Calculated properties

Q: What does DFT-HSE06 give for tetragonal In2Ga2PSb3 in P-4m2 (in the In2Al2PSb3 lattice)?
A: The computed minimum direct energy gap is 0.367 eV.

Q: What does DFT-HSE06 give for Cs2PtIClBr2 in Pm?
A: The computed minimum direct energy gap is 2.921 eV, the GH is 4.91 GPa, the E_Hill is 12.27 GPa, the Hill-averaged Poisson ratio is 0.249, the longitudinal wave speed cL in a polycrystal is 1.867 km/s and the polycrystalline transverse sound velocity is 1.079 km/s.

Task: estimate the GW (G₀W₀@PBE) result for trigonal InAlSb2 in P3m1.
Answer: computed minimum direct energy gap 0.862 eV

Task: estimate the r²SCAN0 result for triclinic Sr4As2ClBr in P-1.
Answer: computed minimum direct energy gap 2.112 eV